First-principles data

DFT-PBEsol predicts that the band of the Si-H stretch of SiH bonded to three Si (mixed with the Ge-H stretch of GeH3 bonded to Si; 2 modes per cell) at the reacting site before the step GeH3* → GeH* + H2(g) (at two bonded surface atoms (Si-GeH3 and Si-H)) on Si(110) covered with hydrogen except at the reacting site (A_cell = 1.3 nm²) (remark: not checked against measurements; rough, from few k-points) has an IR intensity per cell summed over both in-plane directions of 370 km/mol.